Calculated properties

We ran harmonic transition-state theory on RPBE//rev-vdW-DF2 on the reaction Ru(acac)2(CO)2* → Ru(acac)(CO)2* + acac* on Ru(10-15) precovered with 1.2 acac per nm² (1.69 nm² cell, acac: acetylacetonate) (remark: DFT didn't follow the whole path; may be too fast, as any rise to the separated fragments isn't counted) and found that its log10 of the reaction probability per collision from the gas (300 °C, if the layer doesn't block it) is -23.7.